Computed values

rhombohedral Co3AgCu2Au2 (R3m, #160) | r2SCAN meta-GGA | magnetization M: 0.72 Bohr magnetons per atom
monoclinic Cs3RbRhO4 (Cm, #8), [010]–[100] shear strain: +3.6% | r2SCAN meta-GGA | magnetization M: 0.33 Bohr magnetons per atom
orthorhombic MnRhNiIn (Pmmm, #47) | MS-B86bl | magnetization M: 1.18 Bohr magnetons per atom
calcite-type FeBO3 (R-3c, #167), -2% uniaxial strain parallel to [0001] | r2SCAN meta-GGA | magnetization M: 0.00 Bohr magnetons per atom
tetragonal La2Fe2O3S2 (I4/mmm, #139), +2.4% [110] uniaxial strain, lateral dimensions fixed | DFT (PBEsol) | magnetization M: 0.87 Bohr magnetons per atom
trigonal KLiMnCl6 (P312, #149) | HISS | magnetization M: 0.33 Bohr magnetons per atom
ludlockite PbFe4As10O22 | HISS (remark: not the ground state) | magnetization M: 0.54 Bohr magnetons per atom
CrFe2Ru (I4/mmm) | r2SCAN meta-GGA (remark: doubtful) | magnetization M: 0.69 Bohr magnetons per atom
Ir7Ni (Fm-3m) | r2SCAN meta-GGA | magnetization M: 0.32 Bohr magnetons per atom
monoclinic RuGaO4 (P21/c, #14) | HSE06 hybrid DFT | magnetization M: 0.17 Bohr magnetons per atom
trigonal Fe2Mn3Pt (P-3m1, #164), (0001) biaxial strain, ε = -1.2% | DFT-LDA | magnetization M: 1.79 Bohr magnetons per atom
Co5PtNi2 (I4/mmm) | HSE06 hybrid DFT | magnetization M: 1.48 Bohr magnetons per atom
NpNi2Ge2 (I4/mmm) | DFT (PBEsol) | magnetization M: 0.00 Bohr magnetons per atom
cubic Mn4N (Pm-3m, #221), -1.6% uniaxial strain parallel to [111] | DFT-LDA | magnetization M: 0.33 Bohr magnetons per atom [measured: unstrained Mn4N (Pm-3m): saturation moment per atom = 0.24 μB (net moment per unit cell of Mn4N)]
tetragonal Co4Fe3Ni (P-4m2, #115) | DFT (PBEsol) | magnetization M: 1.80 Bohr magnetons per atom
monoclinic Fe5Ga (C2/m, #12), ferromagnetic order | r2SCAN meta-GGA | magnetization M: 2.10 Bohr magnetons per atom
tetragonal YCr2Si2 (I4/mmm, #139), ε_biax = +2% in the (001) plane, all other strains zero | DFT (PBEsol) | magnetization M: 0.00 Bohr magnetons per atom
TiFe4Ir (F-43m), -2.4% uniaxial strain along [001] | DFT (PBEsol) | magnetization M: 1.11 Bohr magnetons per atom
tetragonal La2CrCu3P4 (P-4m2, #115) | DFT (PBEsol) | magnetization M: 0.40 Bohr magnetons per atom
tetragonal Co6SiSb (P4/mmm, #123), -2.25% uniaxial strain parallel to [001] | r2SCAN meta-GGA | magnetization M: 0.73 Bohr magnetons per atom
Os4FeGa5 (P4/mmm) | MGGAC | magnetization M: 0.27 Bohr magnetons per atom
Fe3Cu (Cmcm) | HSE06 hybrid DFT | magnetization M: 2.12 Bohr magnetons per atom
trigonal FeCu3C6N6 (P-31m, #162), (11-20) biaxial strain, ε = -1.5% | vdW-DF2 | magnetization M: 0.06 Bohr magnetons per atom
triclinic FeCoB2 (P1, #1) | r2SCAN meta-GGA (remark: doubtful) | magnetization M: 0.26 Bohr magnetons per atom